| Compound | System | Functional | Remark | Energy of the adsorbed products relative to the separated reactants [eV] | ΔE, separated reactants → separated products [eV] | Byproduct desorption energy, E_des [eV] |
|---|---|---|---|---|---|---|
| hydroxylated m-ZrO2(-111), bridging OH coverage 4.5 nm⁻² | reaction C4H12NOSi* + H2O → C4H13NOSi + OH* at a full inhibitor layer of bis(dimethylamino)dimethylsilane (bound by SiMe2(NMe2)2 + H* → SiC4H12N* + C2H7N; 2.3 per nm²), slab cell with a surface area of 1.33 nm² | optB88-vdW//r2SCAN+rVV10 | r2SCAN+rVV10 missed its lab check on layers' densities and losses | -0.26 | 1.27 | 1.53 |